Computed values

[r²SCAN+rVV10] Na2CoIrS4 (space group #166), (01-18) face, no spin: specific surface energy = 0.7 J/m²
[HSE06+D3] NbOI2 (space group #5): E_f = -1.4 eV per atom
[HSE06] K2CuNbSe4 (space group #70): calculated lowest direct bandgap = 2.22 eV
[PBE] CsCl-type RhBe: cell volume per atom = 11 Å3/atom
[PBEsol] SiC: 4H-SiC with 2 C, 1 F and 1 N added, in charge state +1, structure 0fb07e: E_rel (start = 0) = -3.71 eV
[r²SCAN+rVV10] MoPt (space group #51), (100) face: specific surface energy = 2.9 J/m²
[r²SCAN+rVV10] Gd2CI2 (space group #164): layer exfoliation energy = 16.1 meV/Å², exfoliation energy excluding the vdW contribution = 2.6 meV/Å²
[HSE06] ThN2H2 (space group P21/m): calculated bandgap energy = 3.5 eV
[r²SCAN+rVV10] ZrRuSb (space group #216): E_f = -0.7 eV per atom
[r2SCAN] RhGe (space group #62): mass density = 9.66 g/cm^3, signed distance to the hull of all other phases (positive above) = -59 meV/atom, E_coh per atom = 5.21 eV per atom, density of states at the Fermi level = 0.47 per eV per atom; vs observed: density 9.7 g/cm³ (calculated from X-ray cell)
[HSE (33% exact exchange) defect energies in mass action] SnSe containing 10^20.3 Li atoms/cm³, grown at 700 °C and anion richness 1 (0 = anion-poor, 1 = anion-rich): base-10 logarithm of the hole concentration per cm³ = 20.32, log10 of the compensating charge density in cm⁻³ = 17.8, log10 dopant solubility [cm^-3] = 19.71, supersaturation in energy terms = 0.202 eV
[r2SCAN] antiperovskite Tb3TlC (remark: 4f moments left out): magnetic moment = 0.0 μB/atom